DFT results

transition-state theory on r2SCAN+rVV10 gives the reaction Br* + H* → HBr(g) (recombinative desorption) at an adatom and the nearest rest atom (Si-Br and Ge-H) on otherwise clean Si(111)-2×2 with adatoms (1.54 nm² cell) (remark: this method missed its lab check on barriers; the products lie above the transition state; the saddle may be that of another motion) a log10(k/s⁻¹) at 400 °C of -0.4, a log10(k/s⁻¹) at 600 °C of 2.8, a log10(k/s⁻¹) at 800 °C of 4.8 and a log10(k/s⁻¹) at 1000 °C of 6.1. transition-state theory on ωB97M-V//r2SCAN+rVV10 with a CCSD(T) cluster correction predicts that the etch step (*Si)3SiH + H2O(g) + H2O(g) → (*Si)3Si(OH) + H2(g) + H2O(g) (H2O replacing H, with a second H2O as the proton's relay) on Si(111) with one H on each top Si atom (surface area of 1.15 nm² per cell) (remark: r2SCAN+rVV10 missed its lab check on barriers) has a log10(k/s⁻¹) from the adsorbed state at 25 °C of -14.3, a log10(k/s⁻¹) from the adsorbed state at 250 °C of -4.0 and a log10(k/s⁻¹) from the adsorbed state at 600 °C of 1.3. transition-state theory on HSE06-D3(BJ)//r2SCAN+rVV10 predicts that the etch step (*O)3SiCl + HF(g) + H2O(g) → (*O)3SiF + HCl(g) + H2O(g) (HF replacing Cl, with H2O as the proton's relay) on (101) surface of α-cristobalite SiO2 with 4.9 chlorine atoms per square nanometer (simulation cell of 1.63 nm²) (remark: r2SCAN+rVV10 missed its lab check on barriers; a higher saddle may lie on the way) has a log10(k/s⁻¹) for barrier crossing from the adsorbed state at 25 °C of -3.8, a log10(k/s⁻¹) for barrier crossing from the adsorbed state at 250 °C of 2.1 and a log10(k/s⁻¹) for barrier crossing from the adsorbed state at 600 °C of 5.2. transition-state theory on rev-vdW-DF2//r2SCAN+rVV10 predicts that the reaction Si2H6(g) → SiH3* + SiH3* (dissociative adsorption) at the two atoms of one dimer (bare Si and bare Si) on otherwise H-covered Si(001)-2×1, with one Ga atom in the nearest like top site that isn't bonded to the site (no H on Ga, 2.36 nm² cell) (remark: r2SCAN+rVV10 missed its lab check on barriers) has a log10(k/s⁻¹) from the adsorbed state at 800 °C of 9.5 and a log10(k/s⁻¹) from the adsorbed state at 1000 °C of 10.0.